First-principles data

Q: What does HSE06 ΔSCF on r²SCAN geometries give for an In atom (with a share of the trapped electrons; neighbours O at 2.12, 2.23, 2.26, 2.26 and 2.45 Å; nearest metal In at 3.04 Å; 2.0 Å from the defect) at an O vacancy (charge 0; the missing O was bonded to 2 In and 2 Zn; nearest metals In at 1.5 Å, In at 2.0 Å, Zn at 2.5 Å, Zn at 2.9 Å and Zn at 3.0 Å) in non-crystalline In-Zn oxide of metal composition In:Zn = 1:3 (remark: not checked against measurements; a learned potential made the glass; includes a lasting rearrangement of the glass)?
A: The In 3d chemical shift in binding energy, referenced to the average of all In sites in the defect-free film is -0.28 eV.